DFT results

formula & case & method & remark & result \\
\hline
aqueous [Cd(H2O2)(OH)2(H2O)3] & octahedral, singlet, ligand bound by 1 OH, protonated at O and coordinated O; ligand, in any protonation state: peroxide & ωB97M-V/SMD//B3LYP-D4 with 12 explicit outer waters & a species often fell apart among outer waters & total intrinsic atomic orbital (IAO) charge on the outer waters 0.04 e \\
Cu(111) (clean surface) & O atom (in C5O5W; bonded to C; one of 5 alike) of reacted W(CO)6 (split into C5O5W (on Cu) and CO (on Cu)), surface concentration Γ = 1.14 nm⁻² & PBEsol ΔSCF on r²SCAN+rVV10 geometries & its lab check passed, but had no case like this; other products may be lower; a charge-transfer final state, so the main line may lie higher & O 1s BE (vs. E$_{F}$, one-point calibration to experiment) 532.44 eV \\